First-principles data

With r²SCAN+rVV10, we obtain for the reaction Hf(MeCp)2Me2 → C14H19Hf* + H* (by C-H scission; Hf(MeCp)2Me2 = dimethylbis(methylcyclopentadienyl)hafnium) at a full inhibitor layer of acetic acid (bound by AcOH → C2H3O2* + ½ H2; 7.4 per nm²) on bare W(110) (1.48 nm² cell) (remark: not checked against measurements; from a constrained structure, not a true saddle; the inhibitors move aside, over an unknown barrier) a transition-state energy (relative to the separated reactants) of 4.39 eV, an activation barrier (from the adsorbed state) of 4.87 eV and a shift of the transition-state energy by the inhibitor (inhibited less uninhibited surface, each at its best site) of 6.98 eV.

Calculations on the reaction Hf(NMe2)4 → C8H23HfN4* + H* (by C-H scission; Hf(NMe2)4 = tetrakis(dimethylamido)hafnium) at a full inhibitor layer of pentanenitrile (bound by BuCN → C5H8N* + ½ H2; 2.5 per nm²) on bare Ru(0001) surface (slab cell with a surface area of 1.57 nm²) with r²SCAN+rVV10 (remark: not checked against measurements) yield a transition-state energy (relative to the separated reactants) of -0.29 eV, an activation barrier (from the adsorbed state) of 0.58 eV, a shift of the transition-state energy by the inhibitor (inhibited less uninhibited surface, each at its best site) of 3.29 eV and a reaction energy (from the separated reactants to the adsorbed products) of -0.74 eV.

Calculations on the reaction O-H* + Y(MeCp)3 → O-Y(MeCp)2* + MeCpH (Y(MeCp)3 = tris(methylcyclopentadienyl)yttrium) at a full inhibitor layer of butanethiol (bound by BuSH + OH* → C4H9S* + H2O; 3.3 per nm²), less one molecule per cell, on amorphous HfO2 surface with an OH density of 6.7 nm⁻² (slab cell with a surface area of 1.19 nm²) with ωB97M-V//r²SCAN+rVV10 (remark: not checked against measurements; an unconfirmed saddle; one patch of a glass that a learned potential made) yield a transition-state energy (relative to the separated reactants) of -0.64 eV, an activation barrier (from the adsorbed state) of 0.99 eV and a shift of the transition-state energy by the inhibitor (inhibited less uninhibited surface, each at its best site) of 0.10 eV.

Calculations on the reaction [C2H3O2]* + RuCpEt(CO)2 → [C2H3O2]Ru(C5H5)Et(CO)* + CO (RuCpEt(CO)2 = dicarbonyl(cyclopentadienyl)(ethyl)ruthenium) at a full inhibitor layer of acetic acid (bound by AcOH + OH* → C2H3O2* + H2O; 3.4 per nm²), less one molecule per cell, on amorphous SiO2 surface with an OH density of 4.1 nm⁻² (slab cell with a surface area of 1.45 nm²) with r²SCAN+rVV10 (remark: not checked against measurements; an unconfirmed saddle; one patch of a glass that a learned potential made; the slab has a lower form) yield a transition-state energy (relative to the separated reactants) of 1.79 eV and an activation barrier (from the adsorbed state) of 2.53 eV.

With rev-vdW-DF2//r²SCAN+rVV10, we obtain for the reaction HfCp(NMe2)3 → C11H22HfN3* + H* (by C-H scission; HfCp(NMe2)3 = (cyclopentadienyl)tris(dimethylamido)hafnium) at a full inhibitor layer of isopropanol (bound by iPrOH → C3H7O* + ½ H2; 3.4 per nm²) on bare Cu(111) surface (slab cell with a surface area of 1.48 nm²) (remark: not checked against measurements; the inhibitors move aside, over an unknown barrier) a transition-state energy (relative to the separated reactants) of 0.70 eV, an activation barrier (from the adsorbed state) of 1.28 eV and a shift of the transition-state energy by the inhibitor (inhibited less uninhibited surface, each at its best site) of 1.04 eV.

Calculations on the reaction [C6H6N]* + Mo(CO)6 → [C6H6N]Mo(CO)5* + CO at a full inhibitor layer of aniline (bound by aniline → C6H6N* + ½ H2; 4.5 per nm²) on bare TiN(100) (1.78 nm² cell) with rev-vdW-DF2//r²SCAN+rVV10 (remark: not checked against measurements; from a constrained structure, not a true saddle) yield a transition-state energy (relative to the separated reactants) of 5.22 eV and an activation barrier (from the adsorbed state) of 5.46 eV.